DFT results

Task: estimate the HISS result for Hf on Mo's site near the interface of amorphous HfO2 on monolayer MoS2 (3.0 Å into the monolayer MoS2 from interface 2, at a site bonded to 6 S, Fermi level at the VBM of monolayer MoS2, against hcp Hf and bcc Mo) (remark: one site in one model; a hybrid's energy for a metal is a doubtful reference; not checked against measurements).
Answer: formation energy for a defect charge of +1 -0.67 eV, formation energy for a defect charge of -1 0.22 eV and formation energy for a defect charge of -2 1.43 eV

Task: estimate the ωB97M-V/SMD//B3LYP-D4 result for the intermediate in the aqueous cleavage of the Si-O bond of Si(CH3)2(OH)-OSi(OH)3 (a cluster model of a low-k organosilicate) by HF with HCl (3 further explicit waters, etchant at 1 mol/L, its parts already together, associative path; at this point: adduct).
Answer: Si–O(leaving group) Wiberg bond index 0.70, intrinsic atomic orbital (IAO) charge on the Si center 1.71 e, intrinsic atomic orbital (IAO) charge of the departing oxygen -1.00 e and Wiberg index of the Si–F bond just formed 0.42